First-principles data

[HSE06 hybrid DFT] tetragonal ZnMgSe2 (P-4m2, No. 115), Mn at the Zn position (MnZn), an ordered alloy (remark: this method missed its lab check): sole stable charge state = 0.00 e
[r²SCAN+rVV10 with HSE06 band edges] B1 lead sulfide, O at the S position (OS) (remark: this method missed its lab check): sole stable charge state = 0.00 e
[HSE06 hybrid DFT] wurtzite InN (P63mc), interstitial Ar (remark: a lower state may be missing; this method missed its lab check): sole stable charge state = 0.00 e
[HSE06 hybrid DFT] Al4Sb3As (P-43m), interstitial Ar, an ordered alloy (remark: a lower state may be missing; this method missed its lab check): sole stable charge state = 0.00 e
[HSE06 hybrid DFT] rhombohedral bismuth telluride (R-3m, No. 166), Mo at the Bi position (MoBi) (remark: this method missed its lab check): sole stable charge state = 0.00 e
[DD-RSH-CAM] α-arsenic telluride (C2/m, No. 12), Rh at the As position (RhAs), on the 4i site with 6 Te neighbours at a mean 2.87 Å (remark: a further charge may be stable; this method missed its lab check): sole stable charge state = 0.00 e
[DD-RSH-CAM] zinc telluride, Ar interstitial (Ar_{i}) (remark: a lower state may be missing; this method missed its lab check): sole stable charge state = 0.00 e
[HSE06 hybrid DFT] Bi1 Sb1 Te3 (P2/m), iridium atom occupying a bismuth lattice site, ordered alloy (remark: this method missed its lab check): sole stable charge state = 0.00 e
[r²SCAN with HSE06 band edges] monoclinic Al7ScN8 (Cm, No. 8), Gd at the Al position (GdAl), an ordered alloy, on the 2a site with 4 N neighbours at a mean 1.91 Å: sole stable charge state = 0.00 e
[r²SCAN with HSE06 band edges] B3 aluminum phosphide, Sc at the Al position (ScAl): sole stable charge state = 0.00 e
[DD-RSH-CAM] Ga3AlP4 (P-43m), interstitial K, an ordered alloy (remark: the carriers may be the host's own; a lower state may be missing; a further charge may be stable; this method missed its lab check): sole stable charge state = 1 e
[DD-RSH-CAM] rhombohedral indium gallium zinc oxide (R3m, No. 160), Sc at the In position (ScIn) (remark: a further charge may be stable): sole stable charge state = 0.00 e